Calculated properties

HfO<sub>6</sub>SnSrZr (R3m, rhombohedral) by PBE → ρ 6.479 g/cm3, mean nearest-neighbour distance 2.129 angstrom, lattice parameter a 5.891 angstrom, c 14.63 angstrom, average nearest-neighbor distance at the 3-coordinate Sn site 2.297 angstrom
BaAs2 (P6/mmm) by r2SCAN → ρ 5.547 g/cm3, mean nearest-neighbour distance 2.957 angstrom, lattice parameter a 4.617 angstrom, c 4.656 angstrom, average nearest-neighbor distance at the 3-coordinate As site 2.666 angstrom
Zn4SeTe3 (P4mm) by rev-vdW-DF2 → ρ 5.741 g/cm3, mean nearest-neighbour distance 2.658 angstrom, lattice parameter a 4.234 angstrom, c 11.67 angstrom, average nearest-neighbor distance at the 8-coordinate Zn site 2.835 angstrom
CNTaZr (P4/mmm, tetragonal) by PBEsol → ρ 10.87 g/cm3, mean nearest-neighbour distance 2.242 angstrom, lattice parameter a 3.170 angstrom, c 4.533 angstrom, average nearest-neighbor distance at the 6-coordinate Ta site 2.250 angstrom
AsBrCaZr (Pmmm, orthorhombic) by PBEsol → ρ 5.304 g/cm3, mean nearest-neighbour distance 2.728 angstrom, lattice parameter a 4.012 angstrom, b 4.094 angstrom, c 5.455 angstrom, average nearest-neighbor distance at the 6-coordinate Zr site 2.820 angstrom
delafossite AgAlO2 (R-3m) by PBE → ρ 6.405 g/cm3, mean nearest-neighbour distance 2.105 angstrom, lattice parameter a 2.893 angstrom, c 17.90 angstrom, average nearest-neighbor distance at the 6-coordinate Ag site 2.607 angstrom; vs measured: a = 2.89, c = 18.27 Å
Ag<sub>2</sub>Au<sub>2</sub>PdSb (P-4m2, tetragonal) by LDA → ρ 11.64 g/cm3, mean nearest-neighbour distance 2.699 angstrom, lattice parameter a 4.117 angstrom, c 7.051 angstrom, average nearest-neighbor distance at the 4-coordinate Ag site 2.710 angstrom
F<sub>6</sub>MnNa<sub>2</sub> (Fm-3m, cubic) by PBEsol → ρ 3.179 g/cm3, mean nearest-neighbour distance 2.010 angstrom, lattice parameter a 7.658 angstrom, average nearest-neighbor distance at the 12-coordinate Na site 2.709 angstrom
AlHO<sub>2</sub> (Pnnm, orthorhombic) by PBEsol → ρ 3.593 g/cm3, mean nearest-neighbour distance 1.387 angstrom, lattice parameter a 4.161 angstrom, b 4.693 angstrom, c 2.840 angstrom, shortest Al nearest-neighbor distance 1.914 angstrom; vs measured: AlHO2 (diaspore, Pnma): density 3.4 g/cm³ (specific gravity)
NiO<sub>6</sub>Sr<sub>2</sub>Te (I4/m, tetragonal) by PBE (remark: not the ground state) → ρ 5.939 g/cm3, mean nearest-neighbour distance 2.097 angstrom, lattice parameter a 5.590 angstrom, c 8.188 angstrom, average nearest-neighbor distance at the 6-coordinate Te site 1.960 angstrom; vs measured: NiO6Sr2Te (monoclinic distorted perovskite, C2/m): density 6.15 g/cm³ (X-ray density, X-ray diffraction)
YAg2Al3 (P6/mmm) by PBEsol → ρ 5.718 g/cm3, mean nearest-neighbour distance 2.703 angstrom, lattice parameter a 9.564 angstrom, c 4.241 angstrom, average nearest-neighbor distance at the 6-coordinate Ag site 2.624 angstrom
rutile-type zirconium(IV) oxide (P4<sub>2</sub>/mnm, tetragonal) by PBE → ρ 5.259 g/cm3, mean nearest-neighbour distance 2.110 angstrom, lattice parameter a 4.889 angstrom, c 3.256 angstrom, shortest Zr nearest-neighbor distance 2.110 angstrom; vs measured: ZrO2 (phase not stated): density 6.1 g/cm³ (ceramic, approximate value)
Pb3HgS4 (P3m1) by r2SCAN → ρ 6.070 g/cm3, mean nearest-neighbour distance 2.701 angstrom, lattice parameter a 4.185 angstrom, c 17.14 angstrom, average nearest-neighbor distance at the 4-coordinate Pb site 2.878 angstrom
cubic trilithium bismuthide, +1.2% biaxial strain in the (001) plane by PBEsol → ρ 5.149 g/cm3, mean nearest-neighbour distance 2.888 angstrom, distance from lithium to the closest atom in its first coordination shell 2.888 angstrom, distance from Li to its farthest first-shell neighbor 2.888 angstrom, strain perpendicular to the (001) plane -1.335 %; vs measured: unstrained Li3Bi (Fm-3m): density 5.03 g/cm³ (X-ray density)
BiClGaIn (P3m1, trigonal) by rev-vdW-DF2 → ρ 5.936 g/cm3, mean nearest-neighbour distance 2.783 angstrom, lattice parameter a 3.715 angstrom, c 20.08 angstrom, average nearest-neighbor distance at the 3-coordinate Bi site 2.949 angstrom
CrS2 (Pa-3) by PBEsol → ρ 4.330 g/cm3, mean nearest-neighbour distance 2.332 angstrom, lattice parameter a 5.626 angstrom, average nearest-neighbor distance at the 6-coordinate Cr site 2.332 angstrom
C<sub>3</sub>HfTa<sub>2</sub> (Immm, orthorhombic) by r2SCAN → ρ 13.86 g/cm3, mean nearest-neighbour distance 2.248 angstrom, lattice parameter a 3.192 angstrom, b 4.517 angstrom, c 9.578 angstrom, average nearest-neighbor distance at the 6-coordinate Hf site 2.272 angstrom
rock-salt indium monoarsenide (Fm-3m, cubic), -0.8% uniaxial strain along [110] by PBEsol → ρ 6.991 g/cm3, mean nearest-neighbour distance 2.823 angstrom, distance from indium to the closest atom in its first coordination shell 2.823 angstrom, distance from In to its farthest first-shell neighbor 2.828 angstrom, avg. transverse strain ε<sub>T</sub> 0.264 %; vs measured: unstrained InAs (F-43m): density 5.66 g/cm³ (given as specific gravity)
ordered AlSe<sub>0.75</sub>S<sub>0.25</sub> (P3m1, trigonal) by PBE+D3(BJ) → ρ 3.301 g/cm3, mean nearest-neighbour distance 2.418 angstrom, lattice parameter a 3.684 angstrom, average nearest-neighbor distance at the 4-coordinate Al site 2.454 angstrom
tetragonal barium metatitanate by PBEsol → ρ 6.118 g/cm3, mean nearest-neighbour distance 2.088 angstrom, lattice parameter a 3.959 angstrom, c 4.038 angstrom, shortest Ti nearest-neighbor distance 1.849 angstrom; vs measured: density 6.02 g/cm³ (perovskite), a = 3.992, c = 4.036 Å (tetragonal perovskite, 298 K)
CdMgSeTe (Pmm2, orthorhombic) by r2SCAN → ρ 4.617 g/cm3, mean nearest-neighbour distance 2.667 angstrom, lattice parameter a 4.448 angstrom, b 4.458 angstrom, c 6.227 angstrom, average nearest-neighbor distance at the 4-coordinate Cd site 2.752 angstrom
HfNi3Si3Ge (Pm) by PBE → ρ 7.663 g/cm3, mean nearest-neighbour distance 2.403 angstrom, lattice parameter a 4.814 angstrom, b 3.786 angstrom, c 6.134 angstrom, β angle of the conventional unit cell 97.46 °
ordered TiI1.5Br1.5 (No. 6) by PBE+D3(BJ) → ρ 4.809 g/cm3, mean nearest-neighbour distance 2.638 angstrom, lattice parameter a 6.654 angstrom, b 6.078 angstrom, c 6.916 angstrom, β angle of the conventional unit cell 117.9 °
germanium(IV) oxide (P4<sub>1</sub>2<sub>1</sub>2, tetragonal), at 4 GPa by PBEsol → ρ 4.606 g/cm3; vs measured: GeO2 (amorphous) at ambient pressure: density 3.604 g/cm³